Simulation summary

| Compound | Space group | Method | Remark | Result |
|---|---|---|---|---|
| tetragonal CuZn2SbSe4 | I-42m | r²SCAN+rVV10 | has imaginary modes | frequency of the most unstable phonon mode -33 cm-1; highest phonon frequency ω_max 221 cm-1; highest zone-centre LO frequency 221 cm-1 |
| hexagonal MoO3 | P6/mmm | r²SCAN | has imaginary modes | frequency of the most unstable phonon mode -463 cm-1 |